Crystal  Case  Theory  Result
SiO(C2H3NO2)(OH)2²⁻ ion in water solution  tetrahedral, singlet, ligand bound by 1 O on N; ligand, in any protonation state: acetohydroxamate  ωB97M-V/SMD//B3LYP-D4 with no outer waters  HOMO energy -8.337 eV; LUMO energy (may be a diffuse state) 0.946 eV; gas-to-solution transfer energy (continuum solvent model) -892.8 kJ mol⁻¹; molecular dipole moment referenced to the center of mass 4.74 D
aqueous [TaO(C4H5O4)(OH)2(H2O)2]  distorted octahedral, singlet, ligand bound by 1 carboxyl O, protonated at carboxyl O; ligand, in any protonation state: succinate  ωB97M-V/SMD//B3LYP-D4 with no outer waters  HOMO energy -10.728 eV; LUMO energy (may be a diffuse state) 0.713 eV; gas-to-solution transfer energy (continuum solvent model) -189.9 kJ mol⁻¹; electric dipole moment 13.68 D
[Hf(C4H3O6)(OH)(H2O)3] dissolved in water  capped octahedral, singlet, ligand bound by 1 alcohol O and 2 carboxyl O, protonated at alcohol O; ligand, in any protonation state: L-tartrate  ωB97M-V/SMD//B3LYP-D4 with no outer waters  HOMO energy -9.598 eV; LUMO energy (may be a diffuse state) 0.543 eV; gas-to-solution transfer energy (continuum solvent model) -331.2 kJ mol⁻¹; electric dipole moment 25.60 D
aqueous [Ge(H2O)4]²⁺  distorted seesaw, singlet  ωB97M-V/SMD//B3LYP-D4 with no outer waters  HOMO energy -10.765 eV; LUMO energy (may be a diffuse state) 0.534 eV; gas-to-solution transfer energy (continuum solvent model) -983.4 kJ mol⁻¹; molecular dipole moment referenced to the center of mass 6.50 D
InF(H2O)5²⁺ (aq)  octahedral, S = 0  ωB97M-V/SMD//B3LYP-D4 with no outer waters  HOMO energy -12.673 eV; LUMO energy (may be a diffuse state) -0.141 eV; gas-to-solution transfer energy (continuum solvent model) -1061.4 kJ mol⁻¹; molecular dipole moment referenced to the center of mass 15.17 D
aqueous [Ta(C2H6O7P2)(OH)3(H2O)]  octahedral, singlet, ligand bound by 2 phosphoryl O, protonated at alcohol O and phosphoryl O ×2; ligand, in any protonation state: 1-hydroxyethane-1,1-diphosphonate  ωB97M-V/SMD//B3LYP-D4 with no outer waters  HOMO energy -10.234 eV; LUMO energy (may be a diffuse state) 0.591 eV; gas-to-solution transfer energy (continuum solvent model) -233.3 kJ mol⁻¹; electric dipole moment 18.82 D
[Au(NH3)2(H2O)2]³⁺ complex in water  square planar, S = 0  ωB97M-V/SMD//B3LYP-D4 with no outer waters  HOMO energy -13.725 eV; LUMO energy (may be a diffuse state) -2.343 eV; gas-to-solution transfer energy (continuum solvent model) -2051.9 kJ mol⁻¹; molecular dipole moment referenced to the center of mass 0.81 D
[Cr(H2O)6]³⁺ complex in water  six-coordinate octahedral, total spin 3/2  ωB97M-V/SMD//B3LYP-D4 with no outer waters  HOMO energy -12.449 eV; LUMO energy (may be a diffuse state) -0.584 eV; gas-to-solution transfer energy (continuum solvent model) -1988.0 kJ mol⁻¹; molecular dipole moment referenced to the center of mass 4.31 D